DFT results

[r2SCAN] tetragonal CuAgSn (P4/nmm): (ρλ)_c = 11.75 10⁻¹⁶ Ω m²
[HSE06] hexagonal NbNi₅ (P-62m): second-order elastic constant C33 = 393.6 GPa, second-order elastic constant C44 = 67.89 GPa, VRH Poisson's ratio = 0.351, polycrystalline P-wave velocity = 5.879 km s⁻¹, polycrystalline transverse sound velocity = 2.818 km s⁻¹, Debye temperature (elastic) = 418.6 K
[PBEsol] TaRuAs (F-43m): heat of formation = -0.41 eV atom⁻¹
[rVV10] trigonal AlAsSiSe (P3m1), -1% [11-20] uniaxial strain (remark: without LO-TO splitting): ω_max(Γ) = 477 1/cm
[PBEsol] CV2 (P-3m1), +1.2% uniaxial strain along [11-20] (remark: doubtful: a reported test of magnetic order or of stability may not show what is said of it): energy relative to the unstrained structure = -2.261 meV atom⁻¹
[r2SCAN+rVV10] Cu2Sb-type MnAlGe, (110) biaxial strain, ε = +2%: average DOS within approximately ±0.2 eV of the Fermi level = 0.353 states/eV per atom, spin polarisation of the electronic states near the Fermi level = 45.05 %, maximum site-projected spin moment = 2.713 μB, energy relative to the unstrained structure = 10.45 meV atom⁻¹, mean in-plane stress (negative in compression) = 5.174 GPa; vs experiment: unstrained MnAlGe (Cu2Sb type, P4/nmm): ordered moment 1.7 μB (for Mn, M(I) site)
[PBEsol] cubic ErMnNi₄ (F-43m): volume = 13.1 Å3/atom
[r2SCAN] orthorhombic AgPt₂Cu (Pmmm) (remark: without LO-TO splitting): ω_max(Γ) = 200 1/cm